DFT results

formula & case & method & d(C_ads–Rh_surf), shortest [Å] & longest carbon-carbon bond length in the adsorbate [Å] & maximum Rh-C bond length within the adsorbate [Å] \\
\hline
Rh(EtCp)(chd) adsorbed on Rh(111) & chd: 1,3-cyclohexadiene & rev-vdW-DF2 & 2.26 & 1.54 & 2.39 \\